{"compound": "α-cristobalite SiO2(101) with 4.9 single silanols per nm²", "system": "band of the bend of CH bonded to two C and Hf (mixed with the C-C stretch of CH bonded to two C and Hf; the 3rd highest in wavenumber of 7 such; 3 modes per cell) at the reacting site after the step O-H* + Hf(MeCp)2Me(OMe) → O-Hf(MeCp)Me(OMe)* + MeCpH, 1.6 nm² cell", "method": "rev-vdW-DF2", "remark": "not checked against measurements; the product may have lower forms", "infrared intensity (per cell, field normal to the surface) [km/mol]": 3.1}
{"compound": "(2×1) reconstruction of clean Si(001)", "system": "band of the bend of SiH bonded to three Si (2 modes per cell) at the reacting site after the step SiH3Cl(g) → SiH2Cl* + H* (at neighbouring atoms of two dimers in one row (bare Si and bare Ge)), 2.4 nm² cell", "method": "DFT-PBEsol", "remark": "not checked against measurements; the product may have lower forms", "infrared intensity (per cell, field normal to the surface) [km/mol]": 0.1}
{"compound": "bare Ru(0001)", "system": "band of the skeletal bend at C bonded to Co, O and three Ru (one mode per cell) at the reacting site after the step CoCp(CO)2 → Co(C5H5)(CO)* + CO*, 1.0 nm² cell", "method": "DFT-PBEsol", "remark": "not checked against measurements; the product may have lower forms", "infrared intensity (per cell, field normal to the surface) [km/mol]": 0.0}
{"compound": "amorphous InGaZnO4 with 6.9 OH per nm²", "system": "band of the O-H stretch of hydrogen-bonded OH bonded to Ga and Hf (one mode per cell) at the reacting site after the step O-HfCl3* + H2O → O-HfCl2(OH)* + HCl (earlier: HfCl4 binds at O-H and loses Cl as HCl), 1.2 nm² cell", "method": "DFT-PBEsol", "remark": "not checked against measurements; one small patch, and a learned potential made the glass; other bonds also changed, which the equation doesn't show; the product may have lower forms", "infrared intensity (per cell, field normal to the surface) [km/mol]": 7.8}
{"compound": "(0001) surface of β-Si₃N₄ bearing 6.0 NH₂ and 6.0 NH per square nanometer", "system": "band of the scissor of NH2 bonded to Hf and Si (mixed with the scissor of NH2 bonded to Hf; 4 modes per cell) at the reacting site before the step N-HfCl2(NH2)* + NH3 → N-HfCl(NH2)2* + HCl (earlier: HfCl4 binds at N-H and loses Cl as HCl, then NH3 replaces the grafted group's Cl with NH2, releasing HCl), 1.5 nm² cell", "method": "r2SCAN+rVV10", "remark": "not checked against measurements", "infrared intensity (per cell, field normal to the surface) [km/mol]": 35}